Computed values

Mg₂InGa₂ [P4/mbm] | DFT (r2SCAN) | cell volume per atom: 20 Å^3/atom
La₉Ru₄In₅ [I4/mmm] | DFT (r2SCAN) | cell volume per atom: 28 Å^3/atom
Hf2ZrAg [P4/mmm] | DFT (r2SCAN) | cell volume per atom: 21 Å^3/atom
Na₂Cd₂O₃ [P2₁/c] | DFT (r2SCAN) | cell volume per atom: 15 Å^3/atom
HfFe₅P₃ [P2₁/m] | DFT (r2SCAN) | cell volume per atom: 12 Å^3/atom
TiTa4Se8 [P63/mmc] | DFT (r2SCAN) | cell volume per atom: 21 Å^3/atom
Ti3NiPt2GaAl2 [Amm2] | DFT (r2SCAN) | cell volume per atom: 15 Å^3/atom
Y₃Ni₄In₄ [Immm] | DFT (r2SCAN) | cell volume per atom: 20 Å^3/atom
BaMgAu₄Sn₂ [R-3m] | DFT (r2SCAN) | cell volume per atom: 24 Å^3/atom
Co₃RhPd [Cmcm] | DFT (r2SCAN) | cell volume per atom: 13 Å^3/atom
VMnRuAl [P4mm] | DFT (r2SCAN) | cell volume per atom: 14 Å^3/atom
Mg₃V₂Al₁₈ [Fd-3m] | DFT (r2SCAN) | cell volume per atom: 16 Å^3/atom
Y2Se3 [P21/m] | r²SCAN+rVV10 | cell volume per atom: 29 Å^3/atom
TaPt₁₂Sn₃ [P4/mmm] | DFT (r2SCAN) | cell volume per atom: 16 Å^3/atom
MnSn₂ (manganese distannide) [I4/mcm] | DFT (r2SCAN) | cell volume per atom: 22 Å^3/atom
Ac4SeS5 [Immm] | r²SCAN+rVV10 | cell volume per atom: 32 Å^3/atom
CaCr6Ge6 [Amm2] | DFT (r2SCAN) | cell volume per atom: 16 Å^3/atom
UGeCl6 [R-3] | r²SCAN+U | cell volume per atom: 28 Å^3/atom
NbMoRh₆ [P4/mmm] | DFT (r2SCAN) | cell volume per atom: 14 Å^3/atom
Mn₄AlGe [Pmc2₁] | DFT (r2SCAN) | cell volume per atom: 14 Å^3/atom
Na₂FeGeF₆ [P1] | r²SCAN+U | cell volume per atom: 13 Å^3/atom
Ti₁₀CoSnSb₄ [I422] | DFT (r2SCAN) | cell volume per atom: 18 Å^3/atom
NaPu2F8 [P-1] | DFT (r2SCAN) | cell volume per atom: 14 Å^3/atom
Na₃TmCl₆ [R-3] | r²SCAN+rVV10 | cell volume per atom: 25 Å^3/atom